DFT results

Compound & Space group & System & Functional & Remark & Formation energy [eV] \\
\hline
SnSb$_{3}$ & Pmm2 & neutral tin vacancy (V$_{\mathrm{Sn}}$), Sn-rich environment, 32 atoms per supercell & DFT (LDA) & doubtful: it includes the strain energy of another functional's geometry & 1.2 \\
Al$_{5}$Cu & P$\bar{6}$m2 & neutral aluminum vacancy (V$_{\mathrm{Al}}$) (site 3 of 3), Cu-rich environment, 24 atoms per supercell & GAM & - & 2.0 \\
TiMo3S7Se & Pm & neutral S vacancy (site 3 of 7), 24-atom cell, from the pure elements & rVV10 & - & 2.4 \\
Al$_{6}$Cu$_{2}$NiPt & P3m1 & neutral copper vacancy (V$_{\mathrm{Cu}}$) (next to 8 Al and 3 Pt), 30 atoms per supercell, pure elements as reference & vdW-DF2 & doubtful: it includes the strain energy of another functional's geometry & 0.1 \\
SnGaAg$_{2}$Se$_{4}$ & I$\bar{4}$ & neutral silver vacancy (V$_{\mathrm{Ag}}$) (site 2 of 2), 40 atoms per supercell, pure elements as reference & PET-OMat-S (machine-learned potential) & - & 0.0 \\
PdCo$_{2}$ & P$\bar{6}$2m & neutral cobalt-on-palladium antisite defect (Co$_{\mathrm{Pd}}$), Pd-rich environment, 36 atoms per supercell & optPBE-vdW & doubtful: it includes the strain energy of another functional's geometry & -0.4 \\
SnRhHf & P$\bar{6}$2c & neutral rhodium vacancy (V$_{\mathrm{Rh}}$) (9-fold site), 36 atoms per supercell, pure elements as reference & DFT-HSE06 & doubtful: it includes the strain energy of another functional's geometry & 2.7 \\
HgIr$_{2}$O$_{6}$ & P$\bar{3}$1m & neutral oxygen vacancy (V$_{\mathrm{O}}$), 27 atoms per supercell, pure elements as reference & DFT-PBEsol & doubtful & 2.2 \\
KC2N2I & C2/m & neutral K vacancy, 24-atom cell, from the pure elements & DFT-HSE06 & doubtful: it includes the strain energy of another functional's geometry & 5.7 \\
GaAuZr$_{4}$N$_{2}$ & P$\bar{6}$m2 & neutral gallium-on-zirconium antisite defect (Ga$_{\mathrm{Zr}}$) (site 1 of 2), 32 atoms per supercell, pure elements as reference & r2SCAN+SOC & doubtful: it includes the strain energy of another functional's geometry & 3.1 \\
InGa2Al2N5 & Imm2 & neutral O interstitial, 30-atom cell, from the pure elements & DFT-PBEsol & - & 1.0 \\
TaHf$_{2}$Se$_{4}$Te$_{2}$ & P3m1 & neutral tantalum vacancy (V$_{\mathrm{Ta}}$), 36 atoms per supercell, pure elements as reference & DFT-r2SCAN & doubtful: it includes the strain energy of another functional's geometry & 1.7 \\
Sn$_{4}$TaS$_{7}$Se$_{3}$ & P3m1 & neutral tin-on-selenium antisite defect (Sn$_{\mathrm{Se}}$) (site 2 of 3), 45 atoms per supercell, pure elements as reference & PET-OMAD-S (machine-learned potential) & doubtful: it includes the strain energy of another functional's geometry & 0.7 \\
USAs & P4/nmm & neutral arsenic-on-sulfur antisite defect (As$_{\mathrm{S}}$), 24 atoms per supercell, pure elements as reference & DFT-PBEsol & - & 1.6 \\
Pd5Cu5B2 & F-43m & neutral Cu vacancy (14-fold site), 24-atom cell, from the pure elements & DFT-PBEsol & - & 1.3 \\
AlIn$_{2}$N$_{3}$ & P6$_{3}$mc & neutral aluminum-on-indium antisite defect (Al$_{\mathrm{In}}$) (site 1 of 2), 48 atoms per supercell, pure elements as reference & optB88-vdW & doubtful: it includes the strain energy of another functional's geometry & -3.6 \\